First-principles data

## a-InGaZnO4 (low density, 5.53 g/cc), In atom (bonded to 6 O; 3.54 Å from the defect) at an O vacancy holding one H (charge +1; as H on metal; the missing O was bonded to 3 In and 1 Ga; nearest metals Ga at 1.9 Å, In at 2.2 Å, In at 2.4 Å, In at 2.6 Å and Zn at 3.3 Å)
DFT-r2SCAN results
remark: such values missed their lab check, which had only other elements; a learned potential made the glass; includes a lasting rearrangement of the glass; the sign means little, as η is near 1
QCC C_Q for In-115: -200 MHz
EFG asymmetry parameter η: 0.93